DFT results

Q: What does hybrid DFT (HSE06) give for cubic Cs2NaCdF6 [Fm-3m, No. 225] (biaxially strained by +3.6% in the (001) plane, cell otherwise fixed)?
A: The density of states within about 0.2 eV of the Fermi energy is 0.564 states/eV per atom, the total energy per atom referenced to zero strain is 6.354 meV atom⁻¹ and the average in-plane stress (tensile positive) is 2.156 GPa.

Q: What does optPBE-vdW give for monoclinic YVCu2Te4 [P2/m, No. 10]?
A: The density of states within about 0.2 eV of the Fermi energy is 0.603 states/eV per atom, the spin polarisation in the vicinity of the Fermi level is 80.69 % and the maximum local spin moment is 2.202 μB.

Q: What does WC give for tetragonal Ta2IrPtCu2Al2 [P-4m2, No. 115]?
A: The density of states within about 0.2 eV of the Fermi energy is 0.394 states/eV per atom.

Q: What does DFT (r2SCAN) give for tetragonal Sr2PdZnN [P4/mmm, No. 123]?
A: The density of states within about 0.2 eV of the Fermi energy is 0.348 states/eV per atom, the orientationally averaged unscreened plasma frequency is 3.938 eV, the ħω_p,ab is 3.530 eV, the c-axis Drude plasma frequency is 4.647 eV, the product of resistivity and electron mean free path, averaged over directions is 19.89 10⁻¹⁶ Ω m² and the ρ0λ within the basal plane is 24.34 10⁻¹⁶ Ω m².

Q: What does DFT-LDA give for ruthenium metal (Ru)?
A: The density of states within about 0.2 eV of the Fermi energy is 0.761 states/eV per atom and the mean magnitude of the group velocity on the Fermi surface is 6.815 10⁵ m/s.

Task: estimate the hybrid DFT (HSE06) result for HfLi2 [P6/mmm].
Answer: density of states within about 0.2 eV of the Fermi energy 0.529 states/eV per atom and mean magnitude of the group velocity on the Fermi surface 4.474 10⁵ m/s

Task: estimate the DFT (r2SCAN) result for monoclinic RhCo3Pt2 [P2/m, No. 10].
Answer: density of states within about 0.2 eV of the Fermi energy 0.761 states/eV per atom, spin polarisation in the vicinity of the Fermi level -60.28 % and maximum local spin moment 2.251 μB

Q: What does DFT (r2SCAN) give for Rb2AgBr3Cl [Amm2]?
A: The density of states within about 0.2 eV of the Fermi energy is 0.497 states/eV per atom.